According to DFT-PBE, Au2AgPd in P-6m2 has an enthalpy of formation of -0.1 eV atom⁻¹.
According to DFT-PBEsol, SnTa₂CGe₂ in I4̄m2 has an enthalpy of formation of 0.3 eV atom⁻¹.